Computed values

CdI2, free-standing 2D crystal
functional: DFT-PBEsol
average nearest-neighbor distance ⟨dNN⟩: 2.972 Å
thickness between the outermost atoms: 3.406 Å
lattice constant a: 4.219 Å
mean bond length between the I site and its 3 nearest neighbours: 2.972 Å

CoPt3Si4 [Pm], applied [010]–[001] shear of +4.5%
functional: SevenNet-l3i5 (machine-learned potential)
E(ε) − E(0): 4.226 meV/atom
shear stress: 2.277 GPa

ordered W0.25Mo0.75O2 [P2/m]
functional: DFT-PBEsol
average volume per atom: 10.9 Å3/atom

Ca3GeSe4 [Pmmm]
functional: DFT-r2SCAN
reciprocal of the direction-averaged inverse hole effective mass: 0.440 m0

AuC4CoRb4 [P-3m1]
functional: DFT-PBE
lattice constant a: 5.536 Å
length of lattice vector c: 10.21 Å
mass per unit volume: 3.959 g/cm^3
average nearest-neighbor distance ⟨dNN⟩: 2.185 Å

Cd4MnSe5 [R3m], at 1 GPa
functional: DFT-PBEsol
lattice constant a: 4.251 Å
length of lattice vector c: 51.75 Å
mass per unit volume: 5.534 g/cm^3
average nearest-neighbor distance ⟨dNN⟩: 2.581 Å
shortest Mn–neighbor distance in the first coordination shell: 2.479 Å
longest Mn bond length in the first coordination shell: 2.537 Å

ordered Hf0.25Ti0.75N [P4/mmm], biaxial ε∥ = +1%, (001) plane
functional: revPBE
density of states within about 0.2 eV of the Fermi energy: 0.428 states/eV per atom

InScSTe2, sheet, +1% biaxial strain in its plane
functional: DFT (LDA)
frequency of the lowest Γ-point optical mode (negative values denote imaginary frequencies): 17.81 cm-1

Ag2CaCrF7 [Ima2]
functional: PBE+U
average volume per atom: 15.9 Å3/atom

HfSiV [F-43m]
functional: DFT-PBE
net magnetic moment μ: 1.27 μB per atom

C2CaIn2 [P2/m]
functional: MACE-MPA-0 (machine-learned potential)
frequency of the lowest Γ-point optical mode (negative values denote imaginary frequencies): -135.8 cm-1

CuIn [P4/mmm], P4/mmm symmetry prior to optimization
functional: DFT-r2SCAN
density of states within about 0.2 eV of the Fermi energy: 0.320 states/eV per atom
average vF: 11.52 10⁵ m/s